The reaction AsH3 → AsH2* + H* (with the H going to the surface's O, opening one of the surface's Si-O bonds) on dried amorphous SiO2, with strained, exposed Si and 1.4 free OH per nm² (1.45 nm² cell) was studied in HSE06-D3(BJ)//r²SCAN+rVV10 (remark: r2SCAN+rVV10 missed its lab check on barriers; one patch of a glass that a learned potential made; the slab has a lower form), where its activation barrier from the adsorbed state equals 1.10 eV and its ETS relative to the separated reactants equals 0.59 eV.
Within HSE06 on r²SCAN+rVV10 geometries, an unsupported 5-cation-layer Hf0.5Zr0.5O2 (110) slab cleaved from the monoclinic P21/c phase (alternating Hf/Zr atomic layers, clean surfaces) (remark: not checked against measurements; the k-mesh can miss a band edge) is found to have an IE (higher-E_vac face) of 6.39 eV, an IP (surface with the lower vacuum level) of 6.30 eV, an electron affinity referenced to the higher of the slab's two vacuum levels of 1.62 eV, a lower-vacuum-level-side electron affinity of 1.53 eV and a calculated VBM–CBM gap (counting any surface states) of 4.77 eV.
Within PBE0-D3(BJ)//ωB97X-D3(BJ), the gas-phase dissociative ionization e⁻ + MoCpBr → MoCp⁺ + Br + 2 e⁻ (remark: not checked against measurements) is found to have a 0 K thermochemical limit for the reaction of 10.47 eV.
Within harmonic transition-state theory on RPBE//rev-vdW-DF2, the reaction CH3CCHC* → CH2CCHC* + H* on Al-terminated θ-CuAl2(001) (remark: the surface itself rearranges) is found to have a log10 of the forward rate constant in s⁻¹ at 200 °C of 1.2, a log10 of the forward rate constant in s⁻¹ at 300 °C of 3.1, a log10 of the forward rate constant in s⁻¹ at 400 °C of 4.5 and a common logarithm of the rate constant of the back reaction in s⁻¹ per site, at 300 °C and unit coverages of 9.7.
Within RPBE at r²SCAN's lattice, the N_Te–H_i complex in ZnTe (0 charge state, C_3v configuration) is found to have a length of the H–N bond at the defect center in a supercell of 64 lattice sites with single-k-point sampling of 1.030 Å.
The vacancy-mediated Si self-diffusion jump in orthorhombic YSi (Cmcm) (d = 3.84 Å, Δ(x, y, z) = (0, 0, -1) in fractional coordinates) was studied in RPBE + a wind-force scattering model (remark: the same calculation in r2SCAN missed its lab check; not relaxed in its magnetic state; its sign is often wrong in transition metals), where its electromigration wind-force coefficient K, Z*_wind × ρ, with j parallel to the jump vector (negative = force in the direction of electron flow) equals -132 μΩ-cm.
Within DFT-r2SCAN, the (110) antiphase boundary in cubic ZnSe (F-43m) (after a lateral shift from the ideal structure, 2% in-plane biaxial compressive strain) is found to have a normal displacement across the fault (positive for expansion) of 0.142 Å.
the gas-phase dissociative electron attachment e⁻ + Zn(OH)(Me-amd) → Zn(OH)⁻ + Me-amd (Me-amd: N,N'-dimethylacetamidinato) was studied in r²SCAN-D4//ωB97X-D3(BJ) (remark: not checked against measurements), where its 0 K thermochemical limit for the reaction equals 1.96 eV.